Calculated properties

## Fe3Al2Si4 (Cmcm)
r2SCAN meta-GGA results
ρ (I ∥ a) at 300 K: 6.5 uOhm cm
ρ (I ∥ b) at 300 K: 200 uOhm cm
resistivity ρc at T = 300 K: 210 uOhm cm

## NaO2 (Pnnm)
r2SCAN meta-GGA results
phonon band centre: 298 1/cm
Debye temperature from the first moment of the phonon density of states: 571 K
widest phononic band gap: 894 1/cm
ZPVE: 55.4 meV atom⁻¹
constant-volume specific heat capacity at 298 K: 1.14 J g⁻¹ K⁻¹

## VCdO₃Cl (#62), at 300 kelvin
r2SCAN meta-GGA results
phonon frequency at which cumulative κ_lat reaches 50% of the total: 61 1/cm
phonon frequency at which cumulative κ_lat reaches 90% of the total: 512 1/cm

## V₂ZrO₆ (#8)
r2SCAN+U and HSE06 results
second-order elastic constant C44: 91.4 GPa
second-order elastic constant C55: 90.6 GPa
second-order elastic constant C66: 47.3 GPa
second-order elastic constant C15: 4.2 GPa
second-order elastic constant C25: -26.4 GPa
second-order elastic constant C35: -47.6 GPa

## RhBaTeO₆ (#149)
r2SCAN and HSE06 results
second-order elastic constant C11: 199 GPa
second-order elastic constant C12: 106 GPa
second-order elastic constant C13: 55.9 GPa
second-order elastic constant C33: 115 GPa
second-order elastic constant C44: 34.0 GPa
second-order elastic constant C15: -15.9 GPa

## VIrGe (F-43m)
r2SCAN meta-GGA results
remark: signs depend on the cell's orientation
piezoelectric coefficient e14: -0.83 C/m2

## W₂Sr₃O₉ (#15), positive charge carriers (holes)
r2SCAN with spin–orbit coupling results
largest ratio of power factor to scattering time at 300 K: 12 ×10¹⁰ W/(m K² s)
largest ratio of power factor to scattering time at 600 K: 19 ×10¹⁰ W/(m K² s)
largest ratio of power factor to scattering time at 900 K: 21 ×10¹⁰ W/(m K² s)

## cubic perovskite lithium barium hydride
r2SCAN meta-GGA results
mean energy of the longitudinal polar phonons: 117 meV